Simulation summary

1. monoclinic HfO2 (P21/c), Al on Hf's site next to a vacancy of O, charge +2, spin 1/2, on the O site with 3 Hf at a mean 2.08 Å, about C1 symmetry, nucleus: O with 3 Hf at 2.02 to 2.21 Å, 2.56 Å from the atom with the most spin: PBEsol on HSE06 geometries ¹⁷O isotropic hyperfine coupling constant -11.8 MHz, anisotropic ¹⁷O hyperfine coupling constant b (A∥ = a + 2b) -12.8 MHz, nuclear quadrupole coupling constant of ¹⁷O -1.43 MHz, net spin within the atom's Voronoi cell 0.079 electrons